DFT results

Formula	Symmetry	Theory	Remark	Average Fermi velocity [10⁵ m/s]
HfN (hafnium(III) nitride)	P6_3/mmc, hexagonal	DFT (LDA)	doubtful	5.205